Task: estimate the vdW-DF-C09 result for a (001)-oriented Sr5Sn2 surface (C2/c) (12.6 Å thick) (remark: doubtful: it includes the strain energy of another functional's geometry).
Answer: surface energy 0.85 J/m²

Q: What does PBEsol give for a (100)-oriented LaYBC2 surface (I4mm) (11.2 Å thick) (remark: doubtful: the cells may differ in a second way, such as a distortion that only some of them made, so their differences needn't come from the stated change)?
A: The surface energy is 1.49 J/m².

Task: estimate the OFR2 result for Ti2MoRu (P4/mmm).
Answer: density of states within about 0.4 eV of the Fermi level 0.876 states/eV per atom

Q: What does PBEsol give for a neutral vacancy on the Mn sublattice (V_Mn) in MnWO4 (Cmcm) (supercell size: 36 atoms) (remark: not the ground state)?
A: The net spin moment of the cell is 23 μB and the largest spin moment on one atom is 3.914 μB.

Q: What does HISS give for ScIr2In (P4/mmm)?
A: The density of states within about 0.4 eV of the Fermi level is 0.153 states/eV per atom.

Task: estimate the HSE06 result for Pb2CuO3 (Immm).
Answer: density of states within about 0.4 eV of the Fermi level 0.116 states/eV per atom

Task: estimate the PBEsol result for Ba2V2O7 (C2/m).
Answer: volume 18.1 Å³ per atom

Q: What does mBEEF give for a (010) film of BeZnTe2 (about 8 Å thick ({11-20} on the underlying hexagonal axes), with Se for the outermost Te)?
A: The electron affinity is 3.17 eV.